DFT results

Formula & Space group & Functional & Remark & Top optical phonon [cm⁻¹] \\
\hline
BiTaK$_2$O$_6$ & Fm-3m, no. 225 & HSE06 & without LO-TO splitting & 859 \\